Simulation summary

r²SCAN run on bcc beryllium finished: optical absorption per unit volume of a small spherical particle in water between 400 and 700 nm = 15 μm²/μm³, optical absorption per unit volume of a small spherical particle in water between 700 and 1350 nm = 7.8 μm²/μm³
r²SCAN run on Hf2Pd3Au (space group P4mm) finished: optical absorption per unit volume of a small spherical particle in water between 400 and 700 nm = 9.9 μm²/μm³, optical absorption per unit volume of a small spherical particle in water between 700 and 1350 nm = 9.7 μm²/μm³
r²SCAN run on WRh2Pt2 intermetallic (space group C2/m, no. 12) finished: optical absorption per unit volume of a small spherical particle in water between 400 and 700 nm = 7.4 μm²/μm³, optical absorption per unit volume of a small spherical particle in water between 700 and 1350 nm = 3.1 μm²/μm³
r²SCAN run on Ti2Ga3 intermetallic (space group P4/m, no. 83) finished: optical absorption per unit volume of a small spherical particle in water between 400 and 700 nm = 13 μm²/μm³, optical absorption per unit volume of a small spherical particle in water between 700 and 1350 nm = 5.1 μm²/μm³
r²SCAN run on La2RuZn2 intermetallic (space group C2/m, no. 12) finished: optical absorption per unit volume of a small spherical particle in water between 400 and 700 nm = 15 μm²/μm³, optical absorption per unit volume of a small spherical particle in water between 700 and 1350 nm = 4.7 μm²/μm³
r²SCAN run on Ca8AlSn2 intermetallic (space group Immm, no. 71) finished: optical absorption per unit volume of a small spherical particle in water between 400 and 700 nm = 19 μm²/μm³, optical absorption per unit volume of a small spherical particle in water between 700 and 1350 nm = 5.5 μm²/μm³
r²SCAN run on La2ScAg intermetallic (space group Imm2, no. 44) finished: optical absorption per unit volume of a small spherical particle in water between 400 and 700 nm = 20 μm²/μm³, optical absorption per unit volume of a small spherical particle in water between 700 and 1350 nm = 5.1 μm²/μm³
r²SCAN run on scandium zirconium selenide (ScZrSe3) (space group C2/m, no. 12) finished: optical absorption per unit volume of a small spherical particle in water between 400 and 700 nm = 8.4 μm²/μm³, optical absorption per unit volume of a small spherical particle in water between 700 and 1350 nm = 12 μm²/μm³
r²SCAN run on La2Al3Sn intermetallic (space group Pmm2, no. 25) finished: optical absorption per unit volume of a small spherical particle in water between 400 and 700 nm = 15 μm²/μm³, optical absorption per unit volume of a small spherical particle in water between 700 and 1350 nm = 3.8 μm²/μm³
r²SCAN run on ScMgSn4 (space group I4/mcm) finished: optical absorption per unit volume of a small spherical particle in water between 400 and 700 nm = 13 μm²/μm³, optical absorption per unit volume of a small spherical particle in water between 700 and 1350 nm = 4.1 μm²/μm³
r²SCAN run on titanium niobium antimonide (TiNb2Sb) (space group Ama2, no. 40) finished: optical absorption per unit volume of a small spherical particle in water between 400 and 700 nm = 12 μm²/μm³, optical absorption per unit volume of a small spherical particle in water between 700 and 1350 nm = 4.1 μm²/μm³
r²SCAN run on PdCu9Au2 intermetallic (space group P4/mmm, no. 123) finished: optical absorption per unit volume of a small spherical particle in water between 400 and 700 nm = 24 μm²/μm³, optical absorption per unit volume of a small spherical particle in water between 700 and 1350 nm = 2.8 μm²/μm³
r²SCAN run on barium silver phosphide (Ba2Ag3P4) (space group Ibam, no. 72) finished: optical absorption per unit volume of a small spherical particle in water between 400 and 700 nm = 9.3 μm²/μm³, optical absorption per unit volume of a small spherical particle in water between 700 and 1350 nm = 6.7 μm²/μm³
r²SCAN run on La6Pd5Ag intermetallic (space group Immm, no. 71) finished: optical absorption per unit volume of a small spherical particle in water between 400 and 700 nm = 19 μm²/μm³, optical absorption per unit volume of a small spherical particle in water between 700 and 1350 nm = 10 μm²/μm³
r²SCAN+rVV10 run on Ag3Se4Si (space group I-42m, no. 121) finished: optical absorption per unit volume of a small spherical particle in water between 400 and 700 nm = 4.7 μm²/μm³, optical absorption per unit volume of a small spherical particle in water between 700 and 1350 nm = 16 μm²/μm³
r²SCAN run on Mg6Pt5Zn intermetallic (space group P2/m, no. 10) finished: optical absorption per unit volume of a small spherical particle in water between 400 and 700 nm = 19 μm²/μm³, optical absorption per unit volume of a small spherical particle in water between 700 and 1350 nm = 3.8 μm²/μm³
r²SCAN run on TbCd (space group Pm-3m) finished: optical absorption per unit volume of a small spherical particle in water between 400 and 700 nm = 18 μm²/μm³, optical absorption per unit volume of a small spherical particle in water between 700 and 1350 nm = 6.2 μm²/μm³
r²SCAN run on NbPt12Al3 intermetallic (space group P4/mmm, no. 123) finished: optical absorption per unit volume of a small spherical particle in water between 400 and 700 nm = 8.8 μm²/μm³, optical absorption per unit volume of a small spherical particle in water between 700 and 1350 nm = 2.7 μm²/μm³
r²SCAN run on Sr3In2Sn2 intermetallic (space group Immm, no. 71) finished: optical absorption per unit volume of a small spherical particle in water between 400 and 700 nm = 12 μm²/μm³, optical absorption per unit volume of a small spherical particle in water between 700 and 1350 nm = 4.7 μm²/μm³
r²SCAN+rVV10 run on cesium yttrium bismuth sulfide (Cs2Y2Bi2S) (space group I4/mmm, no. 139) finished: optical absorption per unit volume of a small spherical particle in water between 400 and 700 nm = 12 μm²/μm³, optical absorption per unit volume of a small spherical particle in water between 700 and 1350 nm = 3.1 μm²/μm³
r²SCAN run on ScMgPdPt intermetallic (space group P4mm, no. 99) finished: optical absorption per unit volume of a small spherical particle in water between 400 and 700 nm = 27 μm²/μm³, optical absorption per unit volume of a small spherical particle in water between 700 and 1350 nm = 5.8 μm²/μm³
r²SCAN run on magnesium nickel phosphide (Mg3Ni20P6) (space group Fm-3m, no. 225) finished: optical absorption per unit volume of a small spherical particle in water between 400 and 700 nm = 18 μm²/μm³, optical absorption per unit volume of a small spherical particle in water between 700 and 1350 nm = 4.6 μm²/μm³
r²SCAN run on Pd5CuAg2 intermetallic (space group I4/mmm, no. 139) finished: optical absorption per unit volume of a small spherical particle in water between 400 and 700 nm = 22 μm²/μm³, optical absorption per unit volume of a small spherical particle in water between 700 and 1350 nm = 4.5 μm²/μm³
r²SCAN run on ScTaRuIr intermetallic (space group F-43m, no. 216) finished: optical absorption per unit volume of a small spherical particle in water between 400 and 700 nm = 10 μm²/μm³, optical absorption per unit volume of a small spherical particle in water between 700 and 1350 nm = 7.1 μm²/μm³
r²SCAN run on Mg3Ag2In intermetallic (space group P4/mmm, no. 123) finished: optical absorption per unit volume of a small spherical particle in water between 400 and 700 nm = 9.3 μm²/μm³, optical absorption per unit volume of a small spherical particle in water between 700 and 1350 nm = 1.7 μm²/μm³
r²SCAN+rVV10 run on silver antimonide (AgSb2) (space group P-3m1, no. 164) finished: optical absorption per unit volume of a small spherical particle in water between 400 and 700 nm = 6.6 μm²/μm³, optical absorption per unit volume of a small spherical particle in water between 700 and 1350 nm = 3.5 μm²/μm³
r²SCAN+rVV10 run on rock-salt scandium bismuthide (space group Fm-3m, no. 225) finished: optical absorption per unit volume of a small spherical particle in water between 400 and 700 nm = 12 μm²/μm³, optical absorption per unit volume of a small spherical particle in water between 700 and 1350 nm = 3.8 μm²/μm³
r²SCAN run on TiZn3 intermetallic (space group P63/mmc, no. 194) finished: optical absorption per unit volume of a small spherical particle in water between 400 and 700 nm = 17 μm²/μm³, optical absorption per unit volume of a small spherical particle in water between 700 and 1350 nm = 5.3 μm²/μm³
r²SCAN run on Sr2Pt4CuSn3 intermetallic (space group P-4m2, no. 115) finished: optical absorption per unit volume of a small spherical particle in water between 400 and 700 nm = 27 μm²/μm³, optical absorption per unit volume of a small spherical particle in water between 700 and 1350 nm = 6.2 μm²/μm³
r²SCAN+rVV10 run on SrRhGe (space group P4/nmm) finished: optical absorption per unit volume of a small spherical particle in water between 400 and 700 nm = 23 μm²/μm³, optical absorption per unit volume of a small spherical particle in water between 700 and 1350 nm = 8.2 μm²/μm³
r²SCAN run on LaCu2 intermetallic (space group I41/amd, no. 141) finished: optical absorption per unit volume of a small spherical particle in water between 400 and 700 nm = 26 μm²/μm³, optical absorption per unit volume of a small spherical particle in water between 700 and 1350 nm = 4.1 μm²/μm³
r²SCAN run on platinum indium germanide (Pt2InGe2) (space group C2/m, no. 12) finished: optical absorption per unit volume of a small spherical particle in water between 400 and 700 nm = 12 μm²/μm³, optical absorption per unit volume of a small spherical particle in water between 700 and 1350 nm = 5.4 μm²/μm³